Calculated properties

Within DFT (r2SCAN), PdAl6 intermetallic (No. 63) is found to have a nearest neighbours (Pd–Al) of 2.55 Å. ordered Zr0.5Ti0.5IrAs (No. 6) was studied in DFT (r2SCAN), where its energy above hull equals 11 meV/atom, its cohesive energy equals 6.06 eV/atom, its density equals 10.27 g/cm³ and its formation energy with spin-orbit coupling equals -0.992 eV/atom. Zr6PtZn5 (Immm) was studied in DFT (r2SCAN), where its magnetisation equals 0.034 T and its spin polarisation at Fermi level equals 2 %. Cd2SbAt (No. 122) was studied in hybrid DFT (HSE06), where its computed least direct gap equals 1.03 eV, its computed band gap with spin-orbit coupling equals 0.53 eV and its computed least direct gap with spin-orbit coupling equals 0.53 eV. the thallium manganese gallium selenide TlMnGaSe3 (No. 11) was studied in r2SCAN+rVV10, where its net magnetic moment equals 0.00 μB/atom. the gold indium selenide AuIn2Se4 (No. 82) was studied in r2SCAN+rVV10, where its mean Bader basin volume (Au) equals 25.9 Å³, its mean Bader basin volume (In) equals 20.8 Å³ and its mean Bader basin volume (Se) equals 30.4 Å³. PtCuZn (P3m1) was studied in DFT (r2SCAN), where its field gradient Vzz (Cu) equals 1.11 ×10²¹ V/m², its field gradient's asymmetry (Cu) equals 0.00, its quadrupole coupling size (Cu) equals 5.90 MHz, its highest NQR line (Cu) equals 2.95 MHz, its field gradient Vzz (Zn) equals 5.57 ×10²¹ V/m² and its field gradient's asymmetry (Zn) equals 0.00. the lanthanum magnesium silicide LaMgSi (No. 139) was studied in DFT (r2SCAN), where its mean Bader charge (La) equals 1.30 e, its mean Bader charge (Mg) equals 1.17 e and its mean Bader charge (Si) equals -2.38 e.